First-principles data

PBEsol on r2SCAN geometries predicts that slip by 1/3[2-1-10] on (0001) in beryllium [P6$_{3}$/mmc] (remark: not checked against measurements) has an unstable stacking energy, atoms relaxed only perpendicular to the fault plane of 1608 mJ/m².
PBEsol on r2SCAN geometries gives slip by 1/2[1-10] on (111) in gallium antimonide [F$\bar{4}$3m] (shuffle plane, 3% tension along the slip-plane normal, work done against that constant stress included) (remark: not checked against measurements) an unstable stacking energy, atoms relaxed only perpendicular to the fault plane of 847 mJ/m².
PBEsol on r2SCAN geometries predicts that slip by 1/2[1-11] on (121) in CuAl2 [I4/mcm] (between atomic planes 1.17 Å apart) (remark: not checked against measurements) has an unstable stacking energy, atoms relaxed laterally as well as along the fault normal of 874 mJ/m².
LDA on r2SCAN geometries gives slip by 1/6[11-2] on (111) in boron nitride [F$\bar{4}$3m] (glide set, p-type, free carriers 2×10²⁰ /cm³) (remark: not checked against measurements) an unstable stacking energy, atoms relaxed only perpendicular to the fault plane of 3643 mJ/m² and a GSFE at full slip (normal relaxation only) of 190 mJ/m².
PBEsol on r2SCAN geometries gives slip by 1/2[1-10] on (111) in zinc selenide [F$\bar{4}$3m] (shuffle set) (remark: not checked against measurements) an unstable stacking energy, atoms relaxed laterally as well as along the fault normal of 707 mJ/m².
LDA on r2SCAN geometries gives slip by 1/2[1-11] on (110) in Mo [Im-3m] (remark: not checked against measurements) an unstable stacking energy, atoms relaxed only perpendicular to the fault plane of 1493 mJ/m².
RPBE on r2SCAN geometries predicts that slip by 1/3[-12-10] on (10-10) in hafnium [P6$_{3}$/mmc] (2% in-plane biaxial tension (strain)) (remark: not checked against measurements) has an unstable stacking energy, atoms relaxed laterally as well as along the fault normal of 430 mJ/m².
RPBE on r2SCAN geometries gives slip by [100] on (010) in nickel germanide [Pnma] (spacing of the two atomic layers either side of the cut: 1.72 Å, lattice constants in the order b < a < c) (remark: not checked against measurements) an unstable stacking energy, atoms relaxed only perpendicular to the fault plane of 1426 mJ/m².